{"compound": "AuCu", "space_group": "C2/m", "method": "DFT (r2SCAN)", "computed E_gap [eV]": 0.00}
{"compound": "SrTlGaP2", "space_group": "C2/m", "method": "DFT-LDA", "computed E_gap [eV]": 0.00}
{"compound": "PdNi2Ga", "space_group": "P4/mmm", "system": "fixed PdNi2Al cell", "method": "hybrid DFT (HSE06)", "computed E_gap [eV]": 0.00}
{"compound": "CdPbF6", "space_group": "R-3", "method": "DFT-LDA", "computed E_gap [eV]": 2.32}
{"compound": "beta-Y2Si2O7", "system": "-0.75% (100) biaxial strain", "method": "hybrid DFT (HSE06)", "computed E_gap [eV]": 6.58}
{"compound": "MoGeO2", "space_group": "R-3m", "system": "-1% uniaxial strain along [11-20]", "method": "hybrid DFT (HSE06)", "computed E_gap [eV]": 0.00}
{"compound": "CdMgPtSb", "space_group": "F-43m", "method": "hybrid DFT (HSE06)", "computed E_gap [eV]": 0.00}
{"compound": "PbSi4O9", "space_group": "C2", "method": "hybrid DFT (HSE06)", "computed E_gap [eV]": 4.90}
{"compound": "Sc3Cu2Zn", "space_group": "P4/mmm", "system": "uniaxially strained by +0.5% along [110]", "method": "hybrid DFT (HSE06)", "computed E_gap [eV]": 0.00}
{"compound": "RhSc3S6", "space_group": "R-3", "method": "DD-PBE0", "computed E_gap [eV]": 1.14}
{"compound": "Ba6SeSTe4", "space_group": "C2/m", "method": "PBE0", "computed E_gap [eV]": 3.01}
{"compound": "Ni4Au", "space_group": "R-3m", "system": "P = 6 GPa", "method": "hybrid DFT (HSE06)", "remark": "doubtful: the cell isn't fully relaxed", "computed E_gap [eV]": 0.00}
{"compound": "MgB2SeS3", "space_group": "Cm", "system": "+2.25% biaxial strain in the (100) plane", "method": "DD-r2SCANH", "computed E_gap [eV]": 3.37}
{"compound": "Ba3HfTi2P6", "space_group": "C2/m", "method": "DFT (PBEsol)", "computed E_gap [eV]": 0.00}
{"compound": "V3S2", "space_group": "I4/mmm", "system": "P = 6 GPa", "method": "PBEsol+DMFT", "computed E_gap [eV]": 0.00}
{"compound": "PdSnF6", "space_group": "R-3m", "method": "PBEsol0", "computed E_gap [eV]": 2.99}
{"compound": "LiNbO3-type ZnGeO3", "space_group": "R3c", "method": "hybrid DFT (HSE06)", "computed E_gap [eV]": 3.68}
{"compound": "OsSi2", "space_group": "Fm-3m", "method": "OFR2", "computed E_gap [eV]": 0.00, "experiment": "OsSi2 (Cmce): band gap 1.4 eV (approximate, from intrinsic conduction, high-temperature resistivity)"}
{"compound": "Cs3TaS2Se2", "space_group": "Fmm2", "system": "+2% (001) biaxial strain", "method": "DD-r2SCANH", "computed E_gap [eV]": 4.60}
{"compound": "Na2YSbTe4", "space_group": "P2/m", "method": "hybrid DFT (HSE06)", "computed E_gap [eV]": 1.41}
{"compound": "ordered Mg0.4Zn0.6O", "space_group": "Cm", "method": "DFT (PBEsol)", "computed E_gap [eV]": 1.51, "experiment": "Mg0.4Zn0.6O (alloy, wurtzite, P63mc): optical gap 4.35 eV (film, 298 K, approximate, excitonic absorption edge, barrier layers, optical transmittance)"}
{"compound": "Y2Sc2AlN5", "space_group": "R3m", "system": "+2% uniaxial strain along [1-100], other dimensions held", "method": "GW (G0W0 from r2SCAN)", "computed E_gap [eV]": 0.89}
{"compound": "Fr2CuBr5", "space_group": "P4/mmm", "method": "DFT (PBEsol)", "computed E_gap [eV]": 0.00}
{"compound": "ordered Mg0.2Zn0.8Se0.2Te0.8", "space_group": "Imm2", "system": "uniaxially strained by -2.4% along [001]", "method": "hybrid DFT (HSE06)", "computed E_gap [eV]": 2.27}
{"compound": "SnPbSi2O8", "space_group": "Cmm2", "method": "hybrid DFT (HSE06)", "computed E_gap [eV]": 2.48}
{"compound": "MgAgAl4", "space_group": "C2/m", "system": "+2.4% (001) biaxial strain", "method": "LDA (VWN)", "computed E_gap [eV]": 0.00}
{"compound": "GaAlSb2", "space_group": "P21/m", "method": "DFT (r2SCAN)", "computed E_gap [eV]": 0.33}
{"compound": "GeSi5", "space_group": "Imm2", "system": "P = 2 GPa", "method": "mBJ", "computed E_gap [eV]": 1.18}
{"compound": "Nb3Al5", "space_group": "Pmmm", "method": "HSE03", "computed E_gap [eV]": 0.00}
{"compound": "Cd5HgSe4Te2", "space_group": "P3m1", "method": "PBEsol+D3", "computed E_gap [eV]": 0.00}
{"compound": "NaTlSeS2", "space_group": "Cc", "method": "TASK", "computed E_gap [eV]": 1.45}
{"compound": "Hf3Pt2Au", "space_group": "P4/mmm", "method": "hybrid DFT (HSE06)", "computed E_gap [eV]": 0.00}